mBEEF gives LiYS2 in I41/amd (+1.6% biaxial strain in the (001) plane) an energy relative to the unstrained cell of 4.620 meV/atom and a mean in-plane stress, positive in tension of 2.261 GPa. r²SCAN+rVV10 gives tetragonal Sc<sub>3</sub>Pd<sub>2</sub>Ni in #123 a density of states within about 0.2 eV of the Fermi level of 0.583 states/eV per atom. HSE06 gives tetragonal K<sub>2</sub>MnCl<sub>4</sub>Br<sub>2</sub> in #139 ((001) in-plane biaxial strain of +2.4%, no out-of-plane cell relaxation) a mean distance to the nearest neighbour of 2.617 Å, a shortest distance from K to its first shell of neighbours of 3.619 Å and a longest distance from K to its first shell of neighbours of 3.637 Å. r2SCAN gives monoclinic ZrMoSe<sub>4</sub> in #12 a density of states within about 0.2 eV of the Fermi level of 0.294 states/eV per atom, a spin polarisation near the Fermi level of 89.52 % and a largest spin moment on one atom of 1.742 μB. HSE06 gives tetragonal SrAg<sub>2</sub>S<sub>2</sub> in #141 (-1% strain applied along the [110] axis) a mean transverse strain of 0.287 %. MACE-MPA-0 (machine-learned potential) predicts that cubic ZrAgAu<sub>4</sub> in #216 has a lowest optical phonon at the zone centre (negative if imaginary) of -46.55 cm⁻¹. r²SCAN-L predicts that cubic Y<sub>6</sub>SnGeC<sub>2</sub> in #225 has a volume of 22.7 Å³ per atom. MS-PBEl predicts that cubic Cs<sub>2</sub>NaGaH<sub>6</sub> in #225 has a volume of 16.6 Å³ per atom.